* Cu3Au-type Pt3Sc: r2SCAN average surface energy of the equilibrium crystal shape 2.11 J/m², surface area fraction of the dominant form on the equilibrium crystal shape 44 %, equilibrium crystal shape (ECS) flatness 1, elongation of the Wulff shape 1, Wulff shape sphericity Ψ 0.96, formation energy E_f of 5 nm NPs -0.860 eV per atom
* silver metaborate (AgBO2) in P21/c, no. 14: r2SCAN shear modulus 14 GPa, Young modulus 36 GPa